Simulation summary

Ti2RuSi2 (Immm, orthorhombic), under biaxial strain of +1.6% in the (001) plane, other dimensions fixed / PBEsol (remark: without LO-TO splitting) / top optical phonon: 471 cm⁻¹
Ag3SO4F (P-43m, cubic), at a pressure of 16 GPa / PBEsol (remark: without LO-TO splitting) / top optical phonon: 1098 cm⁻¹
MnCo2In (Fm-3m, cubic) / LDA / net moment: 1.0 μB per atom
Ag3CuCl4 (I-42m, tetragonal) / PBEsol / volume: 24 Å³ per atom
Ba2FeWO6 (Fm-3m, cubic) / v2-sregTM / net moment: 0.4 μB per atom
CoAl7 (P2/m, monoclinic) / MACE-MPA-0 (machine-learned potential) / lowest optical phonon at the zone centre (negative if imaginary): 53.85 cm⁻¹
AuCuInGaTeSe3 (P1, triclinic) / r2SCAN (remark: doubtful: the gap is so narrow that the bands may be inverted) / hole mass (harmonic mean over directions): 0.106 m_e
MoSi2-type Au2Al, biaxial ε∥ = +0.5%, (001) plane / SOGGA / volume: 16 Å³ per atom